## TiTaVRh in F-43m
rSCAN results
density of states within about 0.2 eV of the Fermi level: 1.018 states/eV per atom
mean Fermi velocity: 2.705 10⁵ m/s

## Ga5AlN2As4 in P3m1
HSE06 results
theoretical band gap: 0.00 eV

## tetragonal FeZn$_{2}$Cu in P4/mmm, tetragonal
PBEsol results
bulk modulus: 147 GPa

## trigonal Al$_{6}$NP$_{4}$As in P3m1, trigonal
OFR2 results
formation energy: -0.60 eV per atom